First-principles data

* rhombohedral Mo3 N2 (space group No. 166): r2SCAN magnetic moment 0.00 μ_B/atom
* monoclinic B1 K3 S3 (space group No. 14): HSE06 calculated direct band gap 3.81 eV
* VMn2B4 (space group Immm), (110) surface: r2SCAN WF 4.72 eV
* orthorhombic Hf1 Li2 O3 (space group No. 65): HSE06 volume 10.6 Å³/atom